At the DFT (LDA) level, the BaSrPdAl(11-20) surface (space group No. 160) (11.0 Å film) shows a density of electronic states g(E) within roughly 0.2 eV on either side of the Fermi level of 0.892 states/eV per atom. At the MACE-MPA-0 (machine-learned potential) level, neutral antisite Mg on the Al sublattice (site 3 of 6) in MgAl10O16 (space group No. 160) (27-atom cell, from the pure elements) shows a defect formation energy of 1.77 eV. According to r2SCAN+rVV10, ZrFe3Ge2 (space group No. 194) has a density of electronic states g(E) within roughly 0.4 eV on either side of the Fermi level of 0.643 states/eV per atom, a spin polarization near EF of -12.24 % and a highest spin magnetic moment among all atomic sites of 2.816 μ_B. At the DFT (LDA) level, a two-dimensional crystal of AsSeCl (space group No. 156) (3 layers) (remark: doubtful) shows a work function of 4.23 eV. According to PET-MAD-S 1.6 (machine-learned potential), BaZnP (space group No. 12) has an arithmetic mean of the Voigt and Reuss shear moduli of 22.36 GPa, a Young's modulus E in the Hill approximation of 57.22 GPa, a Poisson's ratio from the Hill-averaged bulk and shear moduli of 0.280, a polycrystalline P-wave velocity of 3.953 km s⁻¹, a shear sound speed (polycrystalline) of 2.187 km s⁻¹ and a Debye temperature from elastic wave velocities of 239.8 K. At the BEEF-vdW level, Fe incorporated on the Mn sublattice (9-fold site) in Ca2Mn2O2SSe (space group No. 1) (1 in 8) shows a total magnetization of the cell of 1 μ_B and a highest spin magnetic moment among all atomic sites of 4.173 μ_B. According to PET-MAD-S 1.6 (machine-learned potential), Cl incorporated on the Te sublattice (site 1 of 2) in Cd7S2Se3Te2 (space group No. 8) (1 in 6) has a substitution energy E_sub of -0.61 eV. At the MS-PBEl level, the HfFeP(100) surface (space group No. 62) (15.5 Å film) shows a density of electronic states g(E) within roughly 0.2 eV on either side of the Fermi level of 0.638 states/eV per atom. According to r2SCAN+SOC, the BaSrMgPd(11-20) surface (space group No. 160) (4.6 Å film) has a specific surface energy of 0.38 J/m². According to r2SCAN+SOC, the neutral W vacancy (8-fold site) in TaW2Mo4 (space group No. 107) (35-atom cell, from the pure elements) has a defect formation energy of 4.03 eV. According to rigid-ion Morse (force field), the orthorhombic GdAlO3(100) surface (5.3 Å film) has a specific surface energy of 1.51 J/m². At the r2SCAN+D3(BJ) level, neutral antisite Hf on the Zr sublattice (site 1 of 2) in Hf2Zr2Se5Te3 (space group No. 156) (36-atom cell) shows a mean outward displacement of first-shell atoms from the defect site of -0.024 Å and a largest displacement of a host atom of 0.035 Å. At the OFR2 level, Au14CuGe (space group No. 38) shows a density of electronic states g(E) within roughly 0.4 eV on either side of the Fermi level of 0.323 states/eV per atom. According to r2SCAN+SOC, the (001) surface of LaAu4 (space group I4/mmm) (7.2 Å film) has a work function of 3.75 eV. According to rigid-ion Morse (force field), CaMg3Ge8O20 (space group Pm) has a volume per atom of 10.6 Å3/atom. According to AM05, the (11-20) surface of TaW2MoN4 (space group P-6m2) (5.7 Å film) (remark: doubtful: it includes the strain energy of another functional's geometry) has a specific surface energy of 2.74 J/m². At the DFT-r2SCAN level, Y4PdNi (space group C2/c) shows a volume per atom of 25.6 Å3/atom. At the DFT-HSE06 level, the Zr3CoNi2Al3(10-10) surface (space group No. 189) (17.6 Å film) (remark: doubtful: it includes the strain energy of another functional's geometry) shows a specific surface energy of 2.18 J/m². At the DFT-r2SCAN level, the La2CuSi(11-20) surface (space group No. 160) (8.4 Å film) shows a specific surface energy of 1.00 J/m². At the DFT (LDA) level, Na incorporated on the Ca sublattice (site 2 of 2) in CaBiO3 (space group No. 146) (25% Na) (remark: doubtful: the moment doesn't fit the electron count, so bands are partly filled on this k-mesh) shows a total magnetization of the cell of 0.878 μ_B and a highest spin magnetic moment among all atomic sites of 0.128 μ_B. At the r2SCAN+rVV10 level, I incorporated on the S sublattice (site 1 of 6) in Na2In2SiS6 (space group No. 9) (1 in 24) shows a total magnetization of the cell of 1 μ_B and a highest spin magnetic moment among all atomic sites of 0.244 μ_B. According to DFT-HSE06, the Ca2Rh2Sb(010) surface (space group No. 15) (11.3 Å film) (remark: doubtful: it includes the strain energy of another functional's geometry) has a specific surface energy of 1.14 J/m². According to DFT-HSE06, the neutral Al vacancy (next to 3 Al, 4 Pt and 3 Ru) in Ru3Pt4NiAl4 (space group No. 8) (36-atom cell, from the pure elements) (remark: doubtful: it includes the strain energy of another functional's geometry) has a defect formation energy of 1.45 eV. At the DFT-HSE06 level, the Au3Ag2In(100) surface (space group No. 59) (7.2 Å film) (remark: doubtful: it includes the strain energy of another functional's geometry) shows a specific surface energy of 0.71 J/m².